6-atom Ta cluster on the bare TiN(100) surface, adsorbed without reacting with the surface by RPBE (remark: the same calculation in r2SCAN+rVV10 missed its lab check; a larger cell may hold a lower, longer shape) → energy of the heaped or upright form less the flat-lying form 0.92 eV
a 4-atom Cu cluster on monolayer MoS2, unreacted with the surface by rev-vdW-DF2 (remark: the same calculation in r2SCAN+rVV10 missed its lab check) → energy of the heaped or upright form less the flat-lying form 0.06 eV